Within r²SCAN on r²SCAN+rVV10 geometries, a C atom (bonded to 3 H and C; one of 3 alike) of intact adsorbed tBuNH2 on pristine Ru(0001) (coverage 0.99 × 10¹⁴ cm⁻²) is found to have a Bader charge of C (ground state) of 0.04 e, a Bader charge of C (with the core hole, counting its charge) of -1.10 e, an adsorbate's gain of Bader electrons with the core hole (which overstates the charge transfer) of 0.39 and a range of the initial-state C 1s shifts over the like atoms (highest less lowest) of 0.09 eV.
Within r²SCAN+rVV10, O-substituted TiN(100) (2.8 N per nm² replaced, starting from the bare surface) (0.71 nm² supercell) (remark: from a provisional projection) is found to have a mean O-Ti ICOHP (added O bonded to 5 Ti) of -2.35 eV and a mean O-Ti bond order ICOBI (added O bonded to 5 Ti) of 0.32.
Within LAK on r²SCAN geometries, an O atom (bonded to 1 Ga and 3 Zn; 2.78 Å from the defect) at an O vacancy (charge +2; the missing O was bonded to 1 Ga and 2 Zn; nearest metals Zn at 2.5 Å, Zn at 2.5 Å, Ga at 2.9 Å, Ga at 3.1 Å and Ga at 3.4 Å) in amorphous oxide of Ga and Zn in the atomic ratio 1:2 (remark: such values missed their lab check; a learned potential made the glass; includes a lasting rearrangement of the glass) is found to have a quadrupole coupling C_Q of ¹⁷O of -2.56 MHz.
Within PBEsol ΔSCF on r²SCAN+rVV10 geometries, a Ru atom (bonded to H and 10 C) of intact adsorbed Ru(EtCp)2 on pristine Ir(111) (coverage 0.98 × 10¹⁴ cm⁻²) (remark: its lab check passed, but had no case like this; partly dissociated, with a bond stretched by over 18%; its calibration, in a metal, may not carry over; at best metastable, as a reacted form is lower; less sure for a transition metal in a compound) is found to have a core-level Ru 3d5/2 binding energy (from the Fermi level, calibrated to one measured line) of 280.74 eV.
A Ga atom (bonded to 4 O; 2.95 Å from the defect) at an O vacancy holding one H (charge +1; as H on metal; the missing O was bonded to 1 In, 2 Ga and 1 Zn; nearest metals Ga at 1.9 Å, Ga at 2.2 Å, In at 2.3 Å, Zn at 2.5 Å and Ga at 3.0 Å) in low-density amorphous structure of InGaZnO4 at 4.75 grams per cubic centimetre was studied in LAK on r²SCAN geometries (remark: such values missed their lab check; a learned potential made the glass), where its quadrupole coupling C_Q of ⁷¹Ga equals -14.2 MHz.
Within r²SCAN+rVV10, an unsupported (-111) nanosheet comprising 2 cationic layers of m-Hf0.5Zr0.5O2 (P21/c) (44 Å² in-plane cell with alternate Hf and Zr layers, 4 O replaced by 4 × 2 F at each of the two surfaces) (remark: not checked against measurements; it may have no barrier to the lower form; only metastable) is found to have a mean bond length of F bound to 4 cations (inside the film) of 2.41 Å and a mean Bader charge of F bound to 4 cations (inside the film) of -0.80 e.
A surface Al atom (bonded to 6 Ru and 4 Al, and to Al of the adsorbate; 0.1 Å below the adsorbate-free surface's top heavy atom) beside intact adsorbed Al(NMe2)3 on pristine RuAl(110) (coverage 1.00 × 10¹⁴ cm⁻²) was studied in RPBE ΔSCF on r²SCAN+rVV10 geometries (remark: its lab check passed, but had no case like this), where its core-level Al 2p3/2 binding-energy shift (relative to the substrate's own line) equals 0.17 eV.
the gas-to-solid reaction forming one MoSi2(s) from MoCl4(g) and 6 SiH2Cl2(g), with 4 SiCl4(g) and 6 H2(g) as by-products was studied in ωB97M(2) with measured sublimation enthalpies and rev-vdW-DF2's formation energy of the solid (remark: the same calculation in ωB97M-V missed its lab check), where its reaction enthalpy at 298 K equals -5.30 eV.
The reaction [C4H9S]* + CoCp2 → C5H5* + [C4H9S]Co(C5H5) (CoCp2 = bis(cyclopentadienyl)cobalt) at a full inhibitor layer of butanethiol (bound by BuSH → C4H9S* + ½ H2; 6.1 per nm²) on bare Cu(111) surface (surface cell area 1.48 nm²) was studied in optB88-vdW//r²SCAN+rVV10 (remark: not checked against measurements; an inhibitor lifts off the surface, over an unknown barrier; from a constrained structure, not a true saddle), where its transition-state energy (relative to the separated reactants) equals 3.38 eV and its activation barrier (from the adsorbed state) equals 3.88 eV.
The band of the antisymmetric deformation of CH3 bonded to N (mixed with the antisymmetric deformation of CH3 bonded to Si; 4 modes per cell) at the reacting site after the step SiMe3(NMe2) → SiMe3* + NMe2* on adsorbate-free (0001) surface of the α polymorph of Al2O3 (1.4 nm² surface cell) was studied in r²SCAN+rVV10 (remark: not checked against measurements; the product may have lower forms), where its infrared intensity (per cell, field normal to the surface) equals 7.7 km/mol.
atomic H adsorbed on a free sheet of graphene (coverage of 0.77 × 10¹⁴ cm⁻²) was studied in rev-vdW-DF2//r²SCAN+rVV10 (remark: not checked against measurements), where its adsorption energy (negative if bound) equals -0.94 eV and its adsorption energy (against half a free H2 molecule) equals 1.49 eV.
The reaction Si-O + HF → Si-F + H-O of one molecule with one Si-O bond in amorphous Si40O70 cell representing SiOₓ at x = 1.75 (single typical bond, r = 1.63 Å, nearest neighbors 3 O + 1 Si for the attacked Si and 2 Si for the leaving O, θ(Si–O–Si) = 147°) was studied in r²SCAN+rVV10 (remark: barely checked against measurements; the glass is a bond-switching model; probably about 0.2 eV too low, to judge by coupled cluster on molecules; the attacked bond doesn't fully break), where its transition-state energy (relative to the free gas and the empty glass) equals 1.17 eV and its activation barrier (from the molecule's lowest state beside the bond) equals 1.59 eV.
Within r²SCAN+rVV10, free-standing 2H-MoSe2 monolayer with an adsorbed O atom (remark: the same atoms are lower as another defect; not checked against measurements) is found to have a binding energy of the free neutral atom to the sheet (positive if bound) of 2.52 eV.
near-interface Al_Ga with added H in a-SiO2/a-InGaZnO4 (model 2) (2.3 Å deep in a-InGaZnO4, measured from interface 1) was studied in HSE06 (remark: one site in one model; not checked against measurements), where its binding energy (positive if bound) relative to a free H atom (Fermi level at the VBM of amorphous InGaZnO4) equals 5.40 eV, its binding energy (positive if bound) relative to a free H atom (Fermi level at mid-gap of amorphous InGaZnO4) equals 4.08 eV and its binding energy (positive if bound) relative to a free H atom (Fermi level at the CBM of amorphous InGaZnO4) equals 2.77 eV.
chlorine incorporated in place of oxygen in an amorphous In-Zn-O network (In-to-Zn ratio of 2 to 1) (in place of an O atom that was bonded to two Zn (1.96, 2.04 Å) and two In (2.13, 2.20 Å)) was studied in DD-PBE0 (remark: a learned potential made the glass; not checked against measurements; one site in one model), where its reaction energy of filling the O vacancy (negative if favourable) (from ½Cl2, charge 0 when empty and +1 when filled, Fermi level at the conduction band minimum) equals -1.53 eV and its reaction energy of filling the O vacancy (negative if favourable) (from ½Cl2, charge +2 when empty and +1 when filled, Fermi level at the conduction band minimum) equals -1.47 eV.
Within r²SCAN with half a core hole, an O atom (neighbours Zn at 1.96 Å (which has 4 O), In at 2.08 Å (6 O), In at 2.17 Å (5 O), Zn at 2.31 Å (5 O); 2.68 Å from the defect) at an O vacancy (charge 0; the missing O was bonded to 2 In and 1 Zn; nearest metals In at 1.7 Å, Zn at 1.7 Å, In at 1.8 Å, Zn at 3.4 Å and Zn at 3.5 Å) in amorphous oxide of In and Zn in the atomic ratio 1:1 (smeared by 1 eV, energy axis anchored to the peak position measured for ZnO) (remark: such values missed their lab check; a learned potential made the glass) is found to have an onset of the O K-edge absorption (where the cross-section reaches 0.25 Mb) of 530.80 eV, a centroid of the O K-edge absorption (over 528 to 548 eV) of 538.34 eV, a peak energy of the O K-edge absorption (1st of 4 peaks) of 532.9 eV, a peak energy of the O K-edge absorption (2nd of 4 peaks) of 534.6 eV, a peak energy of the O K-edge absorption (3rd of 4 peaks) of 537.9 eV and a peak energy of the O K-edge absorption (4th of 4 peaks) of 542.6 eV.
Within r2SCAN, an oxygen interstitial paired with an oxygen interstitial in quartz (SiO2) (space group P3221, trigonal) (charge +1, C1 but nearly C2 symmetry, atom: the other of the defect's two O, with 1 O as neighbours) is found to have an on-site force constant (stiffest axis, with all other atoms held) of 86.6 eV/Å², an on-site force constant (middle axis, with all other atoms held) of 10.5 eV/Å² and an on-site force constant (softest axis, with all other atoms held) of 2.65 eV/Å².
Within PBEsol, antipolar orthorhombic (Pbca) Hf0.5Zr0.5O2 with Y on 6.25% of the cation sites, compensating vacancies on 1.56% of the O sites and uncompensated vacancies on 1.56% of the O sites (stress-free, one quasi-random Hf15Zr15Y2O62 cell) (remark: not checked against measurements) is found to have an energy relative to the polar Pca21 phase of -7.8 meV per formula unit.
Phenylphosphonic acid adsorbed on bare W(110) surface (in-plane cell area 1.13 nm², pressure of the gas 10 Pa) was studied in transition-state theory on rev-vdW-DF2//r²SCAN+rVV10 (remark: this method missed its lab check on desorption), where its log10 of the equilibrium fractional coverage by the intact molecule, ignoring reactions (250 °C) equals 0.0.
Within r²SCAN ΔSCF on r²SCAN+rVV10 geometries, an N atom (bonded to 2 C and Si, and to Hf of the surface) of intact adsorbed trimethyl(pyrrolidino)silane on OH-terminated amorphous HfO2 (6.7 OH nm⁻²) (coverage 0.84 × 10¹⁴ cm⁻²) (remark: its lab check passed, but had no case like this; one small patch, and a learned potential made the glass) is found to have a core-level N 1s binding energy (from the vacuum level of the adsorbate-free surface, calibrated to one measured line) of 403.23 eV.
Within r²SCAN+rVV10//rev-vdW-DF2, the reaction Ir(EtCp)(cod)* + H* → Ir(cod)* + EtCpH* on Al/Ir-terminated IrAl(110) (EtCpH: 1-ethylcyclopentadiene, cod: 1,5-cyclooctadiene) (remark: this method puts whole depositions too far uphill) is found to have a reaction energy (each species adsorbed separately) of -2.29 eV.
Within LDA on r²SCAN+rVV10 geometries, a short-circuited V(001)/KNbO3(001)/V(001) capacitor with a tetragonal P4mm film (17 cation-containing layers, NbO2 facing the electrodes, body-centred cubic V strained into registry with the film, atomically abrupt, monodomain) (remark: not checked against measurements; the electrode is strained by up to 5.8%; sensitive to spin; carriers spilled into the film in r2SCAN+rVV10, so barriers and fields reflect a pinned band edge, not the interface) is found to have an out-of-plane electric field in the film (negative if it opposes the polarization) of -2.1 MV/cm.
Within rev-vdW-DF2, substitutional Hf on the Mo site next to Te vacancy in freestanding 2H-MoTe2 monolayer (remark: a lower bound, as the guest's own compounds aren't counted; not checked against measurements) is found to have a formation energy when neutral (Mo-rich, with Hf from hcp Hf) of 1.40 eV and a formation energy when neutral (Te-rich, with Hf from hcp Hf) of 1.14 eV.
Within HSE06 (partly with r²SCAN force constants) + T-matrix and Boltzmann transport, silicon at an interstitial site in zinc-blende BP (defect charge +2, carrier-phonon scattering not included) (remark: the same calculation in r2SCAN missed its lab check on dopants that give free carriers; from a small supercell, whose images affect the defect strongly; the force constants are rough) is found to have a threshold defect concentration (lowering the lattice thermal conductivity at 300 K by 10%) of 2.6e+18 cm⁻³ and a threshold defect concentration (lowering the lattice thermal conductivity at 300 K by 50%) of 4.8e+19 cm⁻³.
Within HSE06, MgZr2 (space group R-3m, rhombohedral) (r2SCAN lattice parameters and atomic positions) is found to have a mean Fermi velocity of 5.96 ×10⁵ m/s.
Within HSE06, ScAg2In (space group Fm-3m) (r2SCAN structure) is found to have a product ρλ of resistivity and mean free path (constant mean free path) of 16.1 ×10⁻¹⁶ Ω m².
the gas-phase dissociation SiMe3(tBu) → SiMe3 + tBu was studied in B2GP-PLYP-D3(BJ)//ωB97X-D3(BJ) (remark: not checked against measurements), where its bond dissociation energy at 0 K equals 3.47 eV.
Within ωB97M-V//ωB97X-D3(BJ), the gas-phase dissociation WPhF5⁺ (rearranged) → WF5⁺ + Ph (remark: not checked against measurements) is found to have a dissociation energy at 0 K of 2.52 eV.
Gallium replacing carbon in 3C-SiC (defect charge -1, carrier-phonon scattering not included) was studied in PBEsol (partly with r²SCAN force constants) + T-matrix and Boltzmann transport (remark: the same calculation in r2SCAN missed its lab check on dopants that give free carriers; the defect's scattering is probably a little low; may not be converged in the phonon mesh), where its threshold defect concentration (lowering the lattice thermal conductivity at 300 K by 10%) equals 1.8e+18 cm⁻³ and its threshold defect concentration (lowering the lattice thermal conductivity at 300 K by 50%) equals 4.7e+19 cm⁻³.
Within PBEsol, A15 Mo3Sn (space group Pm-3n) (remark: not checked against measurements) is found to have a Fermi surface area summed over both spins of 31.3 Å⁻², a mean Fermi velocity of 5.58 ×10⁵ m/s and a density of states at the Fermi level of 0.580 states/(eV atom).
Strontium replacing aluminum in AlAs was studied in r2SCAN, where its distance from the Sr atom to its nearest neighbour, As (charge +1) equals 2.89 Å, its displacement of the Sr atom from the lattice site (charge +1) equals 1.13 Å, its distance from the Sr atom to its nearest neighbour, As (charge 0) equals 2.81 Å, its displacement of the Sr atom from the lattice site (charge 0) equals 0.79 Å, its distance from the Sr atom to its nearest neighbour, As (charge -1) equals 2.79 Å and its displacement of the Sr atom from the lattice site (charge -1) equals 0.41 Å.
One HCl molecule in organosilicate glass (SiCOH) with CH2 as a quarter of its bridges (modelled as Si32C16O48H32) (at one cell's bottleneck, in a ring of 9 Si, 3 C and 6 O atoms, centred 2.11 Å from the nearest atom of the undisturbed glass, closest contact H to O 1.87 Å, at the transition state) was studied in r²SCAN+rVV10 (remark: the glass is a bond-switching model; the top is approximate, as no saddle converged), where its Bader charge of the molecule equals 0.00 e, its bond length in the molecule equals 1.295 Å, its largest displacement of an atom of the glass equals 0.97 Å and its strain energy of the glass equals 0.62 eV.